Simulation summary

Within HSE06, the silicon–hydrogen complex (Si_{B}–Hᵢ) in hexagonal BN (at the measured lattice, charge +1, spin 1/2, about Cs symmetry, nucleus: B with 3 N at 1.44 to 1.45 Å, 3.19 Å from the atom with the most spin, mean of 2 alike) (remark: this charge is never the stable one) is found to have an e²qQ/h for ¹¹B of 3.70 MHz, an EFG asymmetry (V_xx − V_yy)/V_zz of 0.06, a local spin population from Voronoi analysis of 0.005 electrons and a spin-up minus spin-down p occupation in the atom's PAW sphere of 0.001 electrons.